Calculated properties

When the (110) surface of Au8Ag3Ga2 (Cmmm) (20.9 Å film) is calculated with r2SCAN, the density of electronic states g(E) within roughly 0.2 eV on either side of the Fermi level is 0.255 states/eV per atom.
When a (110) film of YScPd2 (about 7 Å thick, with Cu for the outermost Pd) is calculated with WC, the density of electronic states g(E) within roughly 0.2 eV on either side of the Fermi level is 0.966 states/eV per atom.
When a (10-10) film of BaSr (about 11 Å thick, with Ca for the outermost Ba) is calculated with HSE06, the density of electronic states g(E) within roughly 0.2 eV on either side of the Fermi level is 1.034 states/eV per atom.
We ran vdW-DF3-opt2 on tetragonal YGeS (I4/mmm) and found that its density of electronic states g(E) within roughly 0.2 eV on either side of the Fermi level is 0.346 states/eV per atom.